{"formula": "Mg2Ca", "sg": "#227", "xc": "phonons alone in r²SCAN, at 300 K", "mean free path of electrons at 300 K in r2SCAN [nm]": 16.0}
{"formula": "Sc2Zn4AgNaO8", "sg": "#166", "xc": "DFT-PBEsol", "magnetic moment [μB/atom]": 0.0}